First-principles data

Crystal  Space group  System  Method  Result
HfZrO4  Pc  substitutional yttrium on the hafnium site adjacent to a hydrogen interstitial defect, polar orthorhombic phase, Hf and Zr in alternate (001) planes, charge +1, spin 1/2, about C1 symmetry, nucleus: Zr with 7 O at 2.06 to 2.24 Å, 2.16 Å from the atom with the most spin  DFT-HSE06  quadrupole coupling eQVzz/h of ⁹¹Zr 29.9 MHz; field-gradient asymmetry η 0.21; net spin on the atom (in its Voronoi cell) -0.022 electrons; net s spin on the atom (in its PAW sphere) -0.003 electrons; net p spin on the atom (in its PAW sphere) -0.001 electrons; net d spin on the atom (in its PAW sphere) -0.016 electrons
monoclinic ZrO2  P21/c  F on O's site next to Y on Zr's site, charge +1, spin 1/2, on the O site with 3 Zr at a mean 2.09 Å, about C1 symmetry, nucleus: Zr with 7 O at 2.05 to 2.28 Å, 2.18 Å from the atom with the most spin  PBEsol on HSE06 geometries  quadrupole coupling eQVzz/h of ⁹¹Zr 15.8 MHz; net spin on the atom (in its Voronoi cell) -0.011 electrons